Simulation summary

| Formula | Symmetry | Case | Theory | Remark | Result |
|---|---|---|---|---|---|
| the gas-phase dissociative ionization e⁻ + InH(OH) → In(OH)⁺ + H + 2 e⁻ | - | - | CCSD(T)//ωB97X-D3(BJ) | not checked against measurements | thermochemical reaction threshold ΔE(0 K) 9.98 eV |
| amorphous SiO₂ with 4.1 OH/nm² | - | reaction [C2H3O2]* + AlMe2(OiPr) → Me* + [C2H3O2]AlMe(OiPr) (AlMe2(OiPr) = isopropoxodimethylaluminium) at a full inhibitor layer of acetic acid (bound by AcOH + OH* → C2H3O2* + H2O; 3.4 per nm²), surface cell area 1.45 nm² | ωB97M-V//r2SCAN+rVV10 | not checked against measurements; an unconfirmed saddle; one patch of a glass that a learned potential made; the slab has a lower form | transition-state energy referenced to the reactants at infinite separation 0.06 eV; transition-state energy relative to the adsorbed state 1.52 eV |
| isolated slab with 8 metal-atom layers built from bulk P21/c HfO₂ in the (1̄01) orientation | - | clean surface | r2SCAN+rVV10 | not checked against measurements | mean bond length of surface oxygen with 2 cation neighbours 2.01 Å; mean Bader charge of 2-coordinate oxygen at the surface -1.27 e; mean bond length of surface oxygen with 3 cation neighbours 2.11 Å; mean Bader charge of 3-coordinate oxygen at the surface -1.30 e |
| 4H-silicon carbide | - | Au interstitial defect, spin-polarized, total moment 1 μB at charge state 0 and 0 μB at charge state -1, not the lowest-energy structure but a metastable one at charge state 0 | DFT (r2SCAN) | one charge is never the lowest (negative U); such values missed their lab check | Franck–Condon energy E_FC in final charge state 0, from the ground-state geometry of initial charge state -1 0.45 eV; S (q = 0, from the q = -1 geometry) 12; energy of the effective phonon mode at charge 0, 1D configuration coordinate for the 0/-1 transition 33 meV; Franck–Condon energy E_FC in final charge state -1, from the ground-state geometry of initial charge state 0 0.43 eV; S (q = -1, from the q = 0 geometry) 10; energy of the effective phonon mode at charge -1, 1D configuration coordinate for the 0/-1 transition 35 meV |
| the reaction BH3* + Cl* → BH2* + HCl* on Mo(110) precovered with 5.3 Cl per nm² | - | 1.12 nm² cell | r2SCAN+rVV10//rev-vdW-DF2 | the same calculation in rev-vdW-DF2 missed its lab check on clean surfaces' barriers; the layer rearranges into a higher form than its reference, and a lower one may exist | E_act vs. separately adsorbed reactants 2.11 eV |
| Cl–Re pair (neutral atoms, isolated) | - | most stable electronic state found | scalar-relativistic r2SCAN | - | energy of the HOMO with the atoms 0.3 Å apart -4.54 eV; energy of the HOMO with the atoms 0.35 Å apart -4.49 eV; energy of the HOMO with the atoms 0.4 Å apart -5.26 eV; energy of the HOMO with the atoms 0.45 Å apart -5.22 eV; energy of the HOMO with the atoms 0.5 Å apart -5.39 eV; energy of the HOMO with the atoms 0.6 Å apart -5.07 eV |
| gaseous GaCpMe | - | name: (cyclopentadienyl)(methyl)gallium | ωB97M-V//ωB97X-D3(BJ) | - | Ga 4s character of the excess-electron orbital in the rearranged anion 36 %; Ga 4p character of the excess-electron orbital in the rearranged anion 27 %; C 2p character of the excess-electron orbital in the rearranged anion 26 %; C 2s character of the excess-electron orbital in the rearranged anion 4 %; weight of the added electron's orbital outside the occupied free-atom shells after rearrangement of the anion 4 %; excess-electron orbital RMS radius, rearranged anion 2.0 Å |
| missing O atom near the interface of SiO₂ with 4H-SiC(11̄00) | - | at a depth of 2.6 Å in amorphous SiO₂ from interface 2, 2-fold coordinated by Si | DFT (r2SCAN) | one site in one model; shallow levels aren't counted | charge state of lowest formation energy for E_F from E_v to E_c of 4H-SiC 0.00 e |
| ScCu₂Si₂ (scandium copper silicide) | No. 139 | r2SCAN-optimized geometry | DFT-PBEsol | - | ballistic-limit conductance per cross-sectional area, current crossing the (001) plane 0.394 ×10¹⁵ S/m²; ballistic-limit conductance per cross-sectional area, current crossing the (100) plane 0.419 ×10¹⁵ S/m²; ballistic-limit conductance per cross-sectional area, current crossing the (110) plane 0.404 ×10¹⁵ S/m²; ballistic-limit conductance per cross-sectional area, current crossing the (101) plane 0.420 ×10¹⁵ S/m²; ballistic-limit conductance per cross-sectional area, current crossing the (111) plane 0.403 ×10¹⁵ S/m² |
| the gas-phase dissociative electron attachment e⁻ + YCl2(NHMe) → YCl2⁻ + NHMe | - | - | r2SCAN-D4//ωB97X-D3(BJ) | not checked against measurements | thermochemical reaction threshold ΔE(0 K) 2.65 eV |
| gas-phase dissociative ionization e⁻ + GeCp(OH) → Ge(OH) + Cp⁺ + 2 e⁻ | - | - | CCSD(T)//ωB97X-D3(BJ) | not checked against measurements | thermochemical reaction threshold ΔE(0 K) 11.23 eV |
| isolated Bi atom on free-standing monolayer octahedral (1T) PtSe₂ with one Pt site vacant | - | - | rev-vdW-DF2 on r2SCAN+rVV10 geometries | the same calculation in r2SCAN+rVV10 missed its lab check | energy of the transition state for crossing the sheet, with the free atom as zero -0.81 eV; transition-state energy of through-layer migration, adatom on the pristine layer as reference 0.27 eV |
| C–W pair (neutral atoms, isolated) | - | lowest electronic state found, classical scattering, repulsive part of the potential, vs. center-of-mass energy | scalar-relativistic CCSD(T) | not checked against measurements | elastic momentum-transfer cross section Q_m at 100 eV 2.58 Å²; elastic momentum-transfer cross section Q_m at 300 eV 1.58 Å²; elastic momentum-transfer cross section Q_m at 1000 eV 0.787 Å²; elastic momentum-transfer cross section Q_m at 3000 eV 0.369 Å² |
| bixbyite indium sesquioxide | - | pair made of a F-for-O substitution and a C-for-O substitution, lowest-energy structure taken separately for each charge | DFT (r2SCAN) | not checked against measurements | minimum principal component of the elastic dipole tensor, charge state -1, Fermi level at the valence band maximum (positive for expansion) 9.6 eV; middle principal elastic dipole moment at charge -1, Fermi level at VBM (sign convention: positive expands the crystal) 10.8 eV; maximum eigenvalue of the elastic dipole tensor P_ij for q = -1 and E_F = E_VBM (positive = expansive) 12.7 eV |
| a-InGaZnO (In:Ga:Zn = 1:1:4) | - | O atom (bonded to 1 Ga and 2 Zn; 3.30 Å from the defect) at interstitial H (charge -1; as a hydroxyl; nearest metals Zn at 2.2 Å, Zn at 2.4 Å, Zn at 2.4 Å, Ga at 2.6 Å and In at 2.9 Å) | LAK on r2SCAN geometries | such values missed their lab check; a learned potential made the glass; it may ionize in a larger cell; metals trap two of the electrons, and in HSE06 such forms are almost never as stable as charge +1; the sign means little, as η is near 1 | C_Q(¹⁷O) 3.59 MHz |
| oxidative-addition pathway from Ir(acac)(CO)₂ + Si₂H₆ to Ir(SiH₃)₂(acac)(CO)₂ in the gas phase | - | acac: acetylacetonate | ωB97X-D3(BJ) | - | ΔS‡(298 K, 1 bar) relative to separated reactants on the singlet surface -168.3 J/(mol K); zero-point energy correction to the activation enthalpy from separated reactants (singlet pathway) 4.2 kJ/mol |
| single Mo-for-Ni substitution in the outermost atomic layer of the Ni-terminated (100) facet of δ-Ni₂Si | - | b < a < c setting | RPBE on rescaled rev-vdW-DF2 geometries | the same calculation in rev-vdW-DF2 missed its lab check on pure metals; the clean slab may be magnetic | ΔE for host + Mo(s) → host with Mo replacing one Ni + Ni(s, ferromagnetic) 1.67 eV |
| amorphous Ga-Zn oxide (Ga:Zn = 1:5) | - | O atom (bonded to 4 Zn; 3.09 Å from the defect) at an O vacancy (charge +2; the missing O was bonded to 1 Ga and 3 Zn; nearest metals Zn at 2.1 Å, Zn at 2.2 Å, Zn at 2.3 Å, Ga at 2.4 Å and Zn at 3.5 Å) | DFT (r2SCAN) | not checked against measurements; a learned potential made the glass; includes a lasting rearrangement of the glass; without the cell's charged background, about 0.2 eV higher per unit of positive charge; with the core hole its sign may differ | initial-state ΔBE(O 1s) vs. the O mean in the defect-free film 0.67 eV; defect-induced initial-state shift in the O 1s binding energy of the same atom 0.34 eV |
| regular Si-Si bond with added 2 H near the interface of Si4O5N2 on Si(001) | - | d_int = 1.0 Å (in Si, from interface #1) | HISS | one site in one model; not checked against measurements | passivation energy relative to H₂ molecules (negative if exothermic) with the Fermi level at Si midgap -0.18 eV |
| wurtzite AlN with In on 8.33% of the cation sites | - | (0001) film at 0% biaxial strain, one quasi-random Al44In4N48 cell | DFT (r2SCAN) | not checked against measurements | open-circuit longitudinal sound velocity along the c axis 10.30 km/s |
| gas-phase dissociative electron attachment e⁻ + LaCp2 → LaCp + Cp⁻ | - | - | PBE0-D3(BJ)//ωB97X-D3(BJ) | not checked against measurements; a ground state's spin is unsure | thermochemical reaction threshold ΔE(0 K) 2.45 eV |
| gas-phase reaction InHBr⁻ → InH + Br⁻ | - | - | ωB97M-V//ωB97X-D3(BJ) | not checked against measurements | energy change on dissociation at 0 K 1.15 eV |
| zinc-blende Si₀.₅Ge₀.₅ | No. 216 | vanadium interstitial defect, atomically ordered alloy, net magnetization 4 μB/cell (q = +1), 3 μB/cell (q = 0), metastable structure at q = 0 | hybrid DFT (HSE06) | a lower electronic state was found; one charge would lose its carrier to a band; the carrier changes its orbital on the way; such barriers missed their lab check, and real ones can be far lower | classical electron capture barrier at charge +1 from the configuration coordinate diagram 0.04 eV |
| substitutional Ag at the Ru site 1.3 Å below the Al-terminated RuAl(100) surface | - | - | r2SCAN+rVV10 on rescaled rev-vdW-DF2 geometries | the same calculation in rev-vdW-DF2 missed its lab check on pure metals | substitution energy of Ag for Ru relative to bulk Ag and bulk Ru 1.37 eV; E_seg (vs. equivalent site 4.3 Å deep, negative when this site is preferred) 0.84 eV |
| CH₃Cl/Rh(211) | - | - | detailed balance with unit sticking on optB88-vdW//rev-vdW-DF2 | the same calculation in rev-vdW-DF2 missed its lab check on binding energies | log₁₀ of the desorption rate coefficient in s⁻¹ at 200 °C 6.4; log₁₀ of the desorption rate coefficient in s⁻¹ at 300 °C 7.9; log₁₀ of the desorption rate coefficient in s⁻¹ at 400 °C 8.8 |
| low-density a-InGaZnO₄ (ρ = 5.53 g/cm³) | - | metal with the most spin at an O vacancy (charge +1) | HSE06 on r2SCAN geometries | not checked against measurements; a learned potential made the glass; this method's Ga and In couplings were 30 to 70% too small in two measured radicals; the isotropic part lacks core polarization; such forms are almost never the stable ones; some sites may ionize in a larger cell | isotropic ¹¹⁵In hyperfine coupling (mean over 13 sites where that is In) 3181 MHz; ¹¹⁵In contact hyperfine constant (min over sites where that atom is In, N = 13) 1635 MHz; A_iso(¹¹⁵In) (max. of 13 sites where that metal is In) 5722 MHz; scatter (1σ) of the isotropic ¹¹⁵In hyperfine coupling (over 13 sites where that is In) 1460 MHz; isotropic ¹¹⁵In hyperfine coupling (mean over the 8 sites where it's bonded to 4 O) 3339 MHz; isotropic ¹¹⁵In hyperfine coupling (mean over the 4 sites where it's bonded to 5 O) 2286 MHz |
| tetragonal P42/nmc HfO₂ with Sr substituting 6.25% of the cation sites and charge-compensating vacancies on 3.12% of the O sites | - | epitaxial constraint: polar phase (001), biaxial strain 0%, orientation of lowest energy for this phase, 1 SQS, Hf₃₀Sr₂O₆₂ | r2SCAN+rVV10 | the tetragonal cell is distorted, and is tetragonal only on average | density 10.064 g/cc; ω_eff of the polar phonons 263 cm^-1 |
| tetragonal P42/nmc Hf₀.₅Zr₀.₅O₂ with Ca substituting 9.38% of the cation sites and charge-compensating vacancies on 4.69% of the O sites | - | zero pressure, one Zr₁₅Hf₁₄Ca₃O₆₁ SQS | DFT (r2SCAN) | the same calculation in r2SCAN+rVV10 missed its lab check; the tetragonal cell is distorted, and is tetragonal only on average; nearer to cubic than to tetragonal | mean static k value at fixed strain 26.6; lowest principal static dielectric constant at constant strain 22.5; ε_2^S (static, ε_1^S ≤ ε_2^S ≤ ε_3^S, principal values) 26.8; largest principal static dielectric constant at fixed strain 30.4 |
| the reaction CCHCHCC* → CHCHCC* + C* on Mo/N-terminated β-Mo2N(001) | - | - | optB88-vdW//rev-vdW-DF2 | the same calculation in rev-vdW-DF2 missed its lab check | E_TS − E_IS, with the adsorbed reactant as initial state 0.94 eV |
| monoclinic zirconium oxide | No. 14 | Cr-for-Zr substitution, net magnetization 3 μB (q = -1), 4 μB (q = -2) | HISS | one vibration describes it poorly; such barriers missed their lab check, and real ones can be far lower | classical electron capture barrier at charge -1 from the configuration coordinate diagram 0.01 eV; electron capture barrier from Marcus theory (initial charge state -1) 0.03 eV |
| the gas-phase ion-pair formation e⁻ + FeI(CO)4 → FeI(CO)3⁻ + CO⁺ + e⁻ | - | - | r2SCAN-D4//ωB97X-D3(BJ) | not checked against measurements; the double hybrid and the other functionals disagree; a ground state's spin is unsure | thermochemical reaction threshold ΔE(0 K) 12.25 eV |
| H-covered Al₀.₂₅Ga₀.₇₅N(0001) with a 2×2 N-adatom reconstruction | - | reaction Mg(C5H5)2(g) + H* → MgC5H5* + C5H6(g) (exchange with a surface group; the molecule's C atom bonds to the surface group's H atom, and the rest of the molecule stays on the surface) at a surface N adatom, 1.04 nm² supercell | rev-vdW-DF2//r2SCAN+rVV10 | not checked against measurements; a higher saddle may lie on the way; one random arrangement of the alloy; the saddle covers only a later part of the step | energy barrier measured from the start of the path 1.21 eV; apparent barrier referenced to separated reactants 0.57 eV; reverse barrier height with respect to the products in their adsorbed state 0.55 eV; overall activation energy, largest rise from any state to a later one, with desorption included 1.21 eV |